Calculations on Y₂FeRuO₇ (Imma) with r2SCAN+U yield a K_0 of 190 GPa. Calculations on Fe₂CoIr₉ (P4/mmm) with r²SCAN yield a K_0 of 310 GPa. With r2SCAN+rVV10, we obtain for CrSeS (P-6m2) a K_0 of 40 GPa. With r2SCAN+U, we obtain for Ba₃Ti₂MoO₉ (C2/m) a K_0 of 176 GPa.